When LiAlSi2O6·H2O (P1) is calculated with DFT (r2SCAN), the Kurtz–Perry effective second-harmonic generation coefficient dKP is 0.19 pm/V, the maximum SHG coefficient d for parallel pump and harmonic polarizations is 0.42 pm/V and the Miller's delta is 0.086 pm/V.
When LaY3V4O16 (C222) is calculated with DFT (r2SCAN), the Kurtz–Perry effective second-harmonic generation coefficient dKP is 0.23 pm/V, the maximum SHG coefficient d for parallel pump and harmonic polarizations is 0.32 pm/V and the Miller's delta is 0.009 pm/V.
When TiRhAs (F-43m) is calculated with DFT (r2SCAN), the Kurtz–Perry effective second-harmonic generation coefficient dKP is 34.3 pm/V, the maximum SHG coefficient d for parallel pump and harmonic polarizations is 46.9 pm/V, the index of refraction (n) is 4.119 and the Miller's delta is 0.008 pm/V.
When Sr3GeO5 (I4cm) is calculated with DFT (r2SCAN), the Kurtz–Perry effective second-harmonic generation coefficient dKP is 0.49 pm/V, the maximum SHG coefficient d for parallel pump and harmonic polarizations is 0.95 pm/V and the Miller's delta is 0.035 pm/V.